Relaxed structures from a DFT study of interstitial B at the Si core of the 90° Shockley partial in SiC (F-43m)

They can include metastable forms and reference structures, such as a clean host or a free molecule. Learned potentials proposed many of the starting structures, and made any amorphous part.

The defect in the dipole's cell (BC288Si288, charge +1), relaxed in r2SCAN:
577
Lattice="15.0888 -15.1411 0.0158 16.9147 15.1411 -0.0209 0 0 12.3218" pbc="T T T"
Si 17.448 -12.281 0.014
C 12.053 -10.415 0.013
C 17.391 -10.396 0.009
Si 13.834 -9.779 0.012
C 8.443 -7.88 0.02
C 13.823 -7.883 0.008
Si 15.607 -7.254 0.006
Si 10.241 -7.241 0.008
C 20.928 -5.381 0.004
Si 22.701 -4.787 0.02
Si 6.598 -4.702 0.015
C 22.755 -2.902 0.021
C 27.845 -2.921 0.006
C 6.521 -2.799 0.015
Si 2.867 -2.198 0.013
C 2.595 -0.31 0.019
C 27.266 2.157 0.006
C 5.858 2.251 0.004
Si 29.04 2.829 -0.005
C 12.846 4.74 -0.002
C 18.151 4.733 -0.003
C 23.549 4.683 0.029
Si 25.351 5.33 0.006
Si 14.618 5.365 -0.003
Si 19.949 5.354 0.003
C 9.338 7.23 -0.003
C 14.628 7.244 0.002
C 19.966 7.253 0.002
Si 11.102 7.845 0.017
Si 16.395 7.881 -0.002
Si 21.755 7.886 0.009
C 11.08 9.708 0.045
C 16.36 9.769 -0.005
C 21.731 9.791 0.001
Si 12.826 10.351 0.003
Si 18.123 10.405 -0.007
C 18.027 12.295 -0.014
Si 14.469 12.905 -0.018
Si 8.333 -2.199 0.066
Si 5.98 0.363 0.057
Si 23.544 2.756 0.064
Si 24.524 -2.325 0.168
C 7.704 -0.328 0.391
C 25.058 -0.501 0.604
C 26.591 -0.495 1.316
C 13.049 -12.937 1.548
C 20.023 -10.36 1.537
Si 16.501 -9.769 1.55
C 16.49 -7.884 1.546
C 21.774 -7.882 1.539
Si 12.93 -7.256 1.549
Si 23.546 -7.294 1.548
Si 18.26 -7.248 1.544
C 12.968 -5.353 1.545
C 18.293 -5.368 1.54
Si 20.068 -4.751 1.542
Si 9.374 -4.688 1.539
Si 14.775 -4.731 1.542
C 20.152 -2.868 1.534
C 9.423 -2.766 1.517
C 14.883 -2.84 1.538
Si 21.927 -2.272 1.55
Si 11.327 -2.162 1.52
Si 16.701 -2.205 1.531
C 22.175 -0.382 1.485
C 11.645 -0.286 1.512
C 16.94 -0.32 1.514
Si 13.455 0.329 1.52
Si 18.765 0.311 1.49
Si 30.169 0.31 1.512
C 3.243 2.234 1.539
C 13.625 2.214 1.528
C 18.96 2.199 1.522
Si 15.415 2.845 1.529
Si 20.795 2.804 1.53
Si 4.961 2.918 1.527
Si 10.181 2.898 1.539
C 15.487 4.731 1.536
C 20.845 4.71 1.541
C 26.243 4.666 1.541
C 10.206 4.759 1.538
Si 6.69 5.406 1.514
Si 11.978 5.364 1.541
Si 17.27 5.365 1.536
C 17.286 7.256 1.539
Si 13.743 7.865 1.544
Si 19.067 7.888 1.54
C 13.711 9.743 1.546
C 19.037 9.784 1.537
Si 15.46 10.391 1.536
Si 20.814 10.426 1.539
C 15.368 12.277 1.524
Si 17.105 12.928 1.525
C 16.885 14.821 1.519
Si 14.808 -12.295 1.552
C 14.736 -10.406 1.551
Si 11.13 -9.806 1.554
C 11.13 -7.887 1.551
Si 7.543 -7.237 1.563
C 23.542 -5.448 1.556
C 7.55 -5.3 1.554
Si 25.292 -4.84 1.622
C 3.812 -2.82 1.562
Si 26.965 -2.331 1.553
Si 5.583 -2.138 1.576
C 5.194 -0.258 1.605
Si 3.408 0.345 1.565
C 8.408 2.323 1.563
Si 26.268 2.726 1.552
Si 22.653 5.327 1.568
C 11.982 7.229 1.553
C 22.666 7.252 1.551
C 25.264 -2.998 1.712
C 24.384 2.107 1.655
Si 23.922 0.232 1.867
Si 8.185 0.529 1.892
C 19.55 -0.335 3.048
C 29.277 -0.337 3.013
Si 21.344 0.269 3.014
Si 27.4 0.263 2.963
C 15.706 -12.925 3.094
Si 17.45 -12.279 3.097
C 12.049 -10.424 3.091
C 17.39 -10.398 3.092
Si 13.832 -9.783 3.09
Si 19.141 -9.752 3.088
C 8.442 -7.887 3.1
C 13.823 -7.888 3.087
C 19.129 -7.884 3.085
Si 15.608 -7.256 3.085
Si 20.892 -7.268 3.081
Si 10.24 -7.243 3.093
C 15.648 -5.367 3.08
C 20.904 -5.413 3.082
C 10.264 -5.319 3.089
Si 22.67 -4.844 3.089
Si 12.086 -4.71 3.086
Si 17.434 -4.735 3.079
Si 6.652 -4.645 3.098
C 22.678 -3.019 3.086
C 27.848 -2.905 3.101
C 12.168 -2.806 3.084
C 17.539 -2.848 3.072
C 6.649 -2.659 3.097
Si 2.857 -2.196 3.094
Si 14.029 -2.195 3.077
Si 19.329 -2.222 3.071
Si 8.611 -2.143 3.09
C 2.598 -0.305 3.102
C 9.184 -0.318 3.134
C 14.276 -0.31 3.071
Si 0.804 0.324 3.081
Si 16.099 0.323 3.061
Si 10.907 0.353 3.088
Si 5.974 0.533 3.119
C 11.016 2.232 3.072
C 16.28 2.21 3.065
C 21.659 2.157 3.092
C 27.242 2.162 3.065
C 5.805 2.377 3.087
Si 18.086 2.84 3.065
Si 29.029 2.817 3.062
Si 12.794 2.855 3.074
Si 7.546 3.013 3.074
C 12.843 4.731 3.08
C 18.157 4.735 3.073
C 23.545 4.681 3.129
C 7.567 4.837 3.07
Si 25.351 5.324 3.089
Si 9.342 5.403 3.073
Si 14.617 5.361 3.078
Si 19.955 5.357 3.08
C 14.627 7.242 3.082
C 9.338 7.252 3.079
C 19.976 7.265 3.079
Si 11.107 7.846 3.099
Si 16.394 7.881 3.079
Si 21.77 7.903 3.087
C 11.091 9.697 3.126
C 16.358 9.768 3.076
C 21.763 9.831 3.079
Si 12.827 10.356 3.092
Si 18.121 10.405 3.074
C 18.022 12.294 3.067
Si 14.464 12.915 3.056
Si 23.533 2.756 3.184
Si 24.359 -2.348 3.264
C 23.847 -0.514 3.728
C 22.308 -0.501 4.4
Si 8.228 0.522 4.431
C 26.735 -0.381 4.548
C 13.034 -12.939 4.626
Si 14.801 -12.299 4.632
C 14.731 -10.409 4.632
C 20.022 -10.351 4.641
Si 11.149 -9.787 4.634
Si 16.498 -9.771 4.632
C 11.143 -7.881 4.63
C 16.487 -7.886 4.627
C 21.772 -7.863 4.628
Si 12.937 -7.253 4.626
Si 18.256 -7.251 4.625
Si 23.546 -7.278 4.636
Si 7.544 -7.238 4.64
C 12.976 -5.355 4.62
C 18.288 -5.374 4.621
C 23.545 -5.426 4.642
C 7.551 -5.303 4.638
Si 20.061 -4.763 4.62
Si 9.373 -4.686 4.644
Si 14.779 -4.731 4.619
C 20.138 -2.891 4.615
C 3.816 -2.819 4.626
C 14.89 -2.841 4.611
Si 21.909 -2.327 4.607
Si 26.96 -2.273 4.631
Si 11.323 -2.158 4.649
Si 16.704 -2.204 4.61
Si 5.588 -2.144 4.628
C 5.227 -0.259 4.648
C 16.939 -0.318 4.6
Si 3.431 0.348 4.633
Si 13.473 0.336 4.631
Si 18.745 0.316 4.59
Si 30.147 0.309 4.575
C 3.247 2.236 4.627
C 13.648 2.22 4.611
C 18.949 2.206 4.609
C 8.425 2.339 4.588
Si 15.431 2.849 4.609
Si 20.776 2.819 4.616
Si 26.338 2.805 4.638
Si 4.96 2.927 4.638
Si 10.206 2.918 4.604
C 15.495 4.736 4.616
C 20.839 4.721 4.625
C 26.279 4.709 4.624
C 10.212 4.774 4.609
Si 22.647 5.339 4.649
Si 6.684 5.428 4.612
Si 11.987 5.374 4.623
Si 17.277 5.367 4.615
C 11.986 7.236 4.635
C 17.29 7.258 4.617
C 22.664 7.259 4.632
Si 13.748 7.868 4.624
Si 19.071 7.888 4.619
C 13.716 9.741 4.626
C 19.04 9.785 4.614
Si 15.462 10.396 4.615
Si 20.817 10.425 4.617
C 15.368 12.285 4.603
Si 17.106 12.932 4.604
C 16.881 14.824 4.591
Si 25.302 -4.825 4.681
C 25.279 -2.974 4.737
C 9.418 -2.761 4.66
C 11.648 -0.276 4.664
C 24.557 2.141 4.74
Si 24.989 0.258 4.952
C 7.785 -0.303 6.003
Si 21.517 0.26 6.043
Si 8.325 -2.167 6.123
Si 19.341 -2.219 6.147
C 14.328 -0.316 6.144
C 19.638 -0.336 6.092
C 29.359 -0.34 6.13
Si 16.115 0.324 6.139
Si 27.565 0.263 6.083
C 16.286 2.213 6.15
C 21.691 2.159 6.134
C 11.088 2.358 6.144
Si 18.086 2.845 6.149
Si 7.574 2.963 6.134
C 7.572 4.808 6.138
Si 9.342 5.398 6.149
C 18.035 12.303 6.147
Si 14.47 12.908 6.144
C 15.706 -12.926 6.173
Si 17.45 -12.281 6.179
C 12.053 -10.416 6.176
C 17.39 -10.395 6.173
Si 13.834 -9.779 6.174
Si 19.139 -9.734 6.172
C 8.444 -7.883 6.181
C 13.824 -7.884 6.17
C 19.134 -7.864 6.168
Si 10.244 -7.251 6.172
Si 15.608 -7.254 6.168
Si 20.901 -7.241 6.166
C 15.647 -5.364 6.163
C 20.926 -5.373 6.167
C 10.28 -5.342 6.164
Si 22.701 -4.782 6.181
Si 6.6 -4.701 6.177
Si 12.098 -4.723 6.162
Si 17.435 -4.732 6.161
C 22.754 -2.899 6.181
C 27.846 -2.917 6.168
C 6.526 -2.806 6.172
C 12.211 -2.831 6.154
C 17.543 -2.843 6.153
Si 2.879 -2.194 6.174
Si 14.051 -2.199 6.153
C 2.641 -0.304 6.185
Si 0.816 0.324 6.162
Si 6.035 0.379 6.195
Si 10.962 0.509 6.236
C 27.266 2.157 6.168
C 5.867 2.269 6.158
Si 23.544 2.756 6.225
Si 29.041 2.829 6.158
Si 12.841 2.906 6.151
C 18.156 4.736 6.157
C 23.549 4.683 6.19
C 12.872 4.769 6.16
Si 25.351 5.328 6.167
Si 14.635 5.382 6.158
Si 19.951 5.356 6.163
C 9.339 7.247 6.156
C 14.639 7.258 6.163
C 19.967 7.255 6.162
Si 11.105 7.855 6.178
Si 16.403 7.89 6.159
Si 21.755 7.887 6.169
C 11.082 9.716 6.206
C 16.366 9.777 6.156
C 21.732 9.791 6.159
Si 12.828 10.356 6.165
Si 18.129 10.411 6.154
Si 24.524 -2.323 6.329
C 25.057 -0.5 6.766
Si 8.855 0.524 7.25
C 26.589 -0.494 7.477
C 9.421 -2.751 7.621
C 22.173 -0.38 7.646
C 8.458 2.323 7.626
C 13.051 -12.936 7.71
Si 14.811 -12.295 7.715
C 14.736 -10.406 7.713
C 20.026 -10.363 7.7
Si 11.13 -9.806 7.718
Si 16.502 -9.769 7.713
C 11.131 -7.887 7.717
C 16.49 -7.883 7.708
C 21.772 -7.871 7.701
Si 12.932 -7.257 7.711
Si 23.545 -7.287 7.71
Si 7.545 -7.234 7.723
Si 18.26 -7.246 7.708
C 12.971 -5.357 7.707
C 18.293 -5.366 7.703
C 23.542 -5.442 7.718
C 7.552 -5.299 7.712
Si 9.372 -4.673 7.677
Si 14.777 -4.732 7.703
Si 20.067 -4.749 7.706
C 20.151 -2.866 7.697
C 3.826 -2.813 7.72
C 14.89 -2.84 7.698
Si 21.926 -2.27 7.712
Si 26.966 -2.329 7.715
Si 11.353 -2.154 7.67
Si 16.707 -2.202 7.692
Si 5.608 -2.146 7.732
C 11.79 -0.296 7.689
C 16.957 -0.317 7.673
Si 3.478 0.347 7.731
Si 13.534 0.33 7.689
Si 18.774 0.313 7.651
Si 30.175 0.312 7.672
C 3.256 2.231 7.701
C 13.658 2.222 7.689
C 18.965 2.202 7.684
Si 26.267 2.727 7.714
Si 20.798 2.806 7.691
Si 4.973 2.91 7.691
Si 15.436 2.853 7.693
Si 10.212 2.957 7.677
C 15.499 4.739 7.698
C 20.847 4.711 7.702
C 26.243 4.667 7.703
C 10.221 4.801 7.695
Si 22.654 5.328 7.728
Si 6.687 5.42 7.675
Si 11.994 5.386 7.7
Si 17.278 5.37 7.698
C 11.99 7.246 7.714
C 17.292 7.261 7.7
C 22.668 7.254 7.712
Si 13.75 7.875 7.705
Si 19.072 7.892 7.701
C 13.715 9.751 7.708
C 19.042 9.789 7.698
Si 15.464 10.396 7.697
Si 20.821 10.43 7.699
C 15.374 12.282 7.685
Si 17.112 12.931 7.686
C 16.897 14.822 7.678
Si 25.293 -4.837 7.784
C 5.33 -0.256 7.779
C 24.384 2.108 7.816
C 25.264 -2.995 7.874
Si 23.921 0.232 8.028
C 9.173 -0.28 8.884
Si 27.4 0.264 9.123
Si 19.145 -9.757 9.249
C 13.823 -7.888 9.25
C 19.131 -7.887 9.247
Si 15.607 -7.255 9.247
Si 20.894 -7.271 9.246
C 15.647 -5.366 9.243
C 20.904 -5.415 9.246
C 10.258 -5.293 9.246
Si 12.087 -4.707 9.243
Si 17.433 -4.733 9.242
C 22.677 -3.019 9.248
C 12.175 -2.812 9.238
C 17.539 -2.846 9.236
Si 14.04 -2.191 9.236
Si 19.33 -2.22 9.235
Si 8.611 -2.087 9.179
C 14.331 -0.31 9.239
C 19.551 -0.333 9.213
C 29.278 -0.337 9.17
Si 0.821 0.324 9.235
Si 10.925 0.346 9.186
Si 16.126 0.324 9.228
Si 21.344 0.27 9.177
C 11.023 2.24 9.206
C 16.289 2.213 9.232
C 27.242 2.163 9.226
C 5.824 2.347 9.238
Si 18.091 2.843 9.229
Si 29.03 2.818 9.224
Si 12.799 2.858 9.225
Si 7.566 2.973 9.171
C 12.848 4.736 9.237
C 18.16 4.737 9.236
C 7.575 4.816 9.201
Si 25.352 5.327 9.25
Si 9.342 5.406 9.23
Si 14.621 5.364 9.237
Si 19.958 5.359 9.242
C 14.63 7.245 9.242
C 9.338 7.255 9.241
C 19.978 7.267 9.241
Si 16.397 7.883 9.239
Si 21.772 7.906 9.247
C 16.361 9.771 9.237
C 21.766 9.833 9.239
Si 18.124 10.406 9.235
C 18.028 12.297 9.228
Si 14.465 12.916 9.216
C 15.713 -12.926 9.254
Si 17.459 -12.284 9.259
C 12.049 -10.423 9.254
C 17.393 -10.401 9.253
Si 13.832 -9.783 9.252
C 8.443 -7.881 9.261
Si 10.236 -7.231 9.254
Si 22.67 -4.845 9.252
Si 6.656 -4.637 9.255
C 27.849 -2.904 9.262
C 6.654 -2.662 9.25
Si 2.868 -2.199 9.253
C 2.63 -0.307 9.254
C 21.66 2.158 9.255
Si 23.533 2.757 9.346
C 23.546 4.683 9.29
Si 11.108 7.848 9.26
C 11.091 9.699 9.288
Si 12.827 10.358 9.253
Si 24.358 -2.348 9.426
Si 6.039 0.498 9.372
C 23.846 -0.514 9.89
Si 8.232 0.551 10.177
C 22.308 -0.502 10.563
C 26.735 -0.382 10.708
Si 30.146 0.308 10.73
C 8.425 2.356 10.697
Si 10.187 2.909 10.741
C 16.88 14.822 10.741
C 13.035 -12.94 10.785
Si 14.802 -12.3 10.791
C 14.732 -10.41 10.792
C 20.029 -10.366 10.798
Si 11.148 -9.782 10.794
Si 16.499 -9.772 10.791
C 11.14 -7.871 10.79
C 16.487 -7.887 10.788
C 21.778 -7.886 10.787
Si 18.257 -7.252 10.785
Si 23.547 -7.286 10.799
Si 7.545 -7.232 10.801
Si 12.936 -7.249 10.788
C 12.973 -5.351 10.782
C 18.288 -5.375 10.783
C 23.545 -5.432 10.805
C 7.552 -5.292 10.799
Si 20.061 -4.765 10.783
Si 25.301 -4.828 10.843
Si 9.364 -4.651 10.799
Si 14.778 -4.73 10.782
C 20.138 -2.892 10.778
C 3.815 -2.827 10.79
C 14.888 -2.84 10.776
C 9.4 -2.678 10.813
Si 21.909 -2.328 10.77
Si 26.96 -2.274 10.792
Si 16.703 -2.203 10.776
Si 5.587 -2.149 10.786
Si 11.331 -2.148 10.79
C 5.2 -0.283 10.84
C 11.674 -0.284 10.762
C 16.942 -0.318 10.774
Si 3.424 0.337 10.81
Si 13.477 0.331 10.766
Si 18.747 0.316 10.759
C 3.254 2.228 10.788
C 13.632 2.216 10.771
C 18.949 2.206 10.774
Si 15.421 2.847 10.771
Si 20.777 2.82 10.779
Si 26.338 2.806 10.799
Si 4.974 2.91 10.789
C 15.49 4.733 10.777
C 20.84 4.722 10.787
C 26.279 4.712 10.785
C 10.214 4.768 10.763
Si 22.648 5.341 10.81
Si 6.698 5.396 10.765
Si 11.982 5.369 10.779
Si 17.273 5.365 10.777
C 11.986 7.232 10.795
C 17.288 7.255 10.779
C 22.665 7.262 10.793
Si 13.746 7.865 10.784
Si 19.069 7.886 10.781
C 13.715 9.738 10.787
C 19.038 9.781 10.776
Si 15.46 10.394 10.776
Si 20.815 10.422 10.777
C 15.368 12.283 10.763
Si 17.106 12.93 10.763
C 25.279 -2.977 10.899
C 24.557 2.142 10.901
Si 24.989 0.258 11.113
B 8.921 0.029 11.914
Si 21.517 0.26 12.205
Si 27.566 0.262 12.242
C 15.703 -12.927 12.332
Si 19.142 -9.739 12.327
C 19.135 -7.868 12.325
Si 20.905 -7.253 12.324
C 15.646 -5.364 12.324
C 10.271 -5.32 12.323
Si 12.093 -4.715 12.322
Si 17.434 -4.733 12.322
C 12.194 -2.822 12.316
C 17.541 -2.845 12.316
Si 14.039 -2.199 12.316
Si 19.34 -2.22 12.309
C 14.29 -0.316 12.31
C 19.638 -0.337 12.258
C 29.359 -0.341 12.287
Si 0.794 0.321 12.318
Si 16.094 0.322 12.306
Si 10.852 0.422 12.281
C 16.273 2.21 12.312
C 21.691 2.159 12.296
C 11.008 2.285 12.301
Si 18.078 2.842 12.311
Si 7.578 2.903 12.286
Si 12.789 2.869 12.31
C 7.578 4.765 12.304
Si 9.342 5.374 12.31
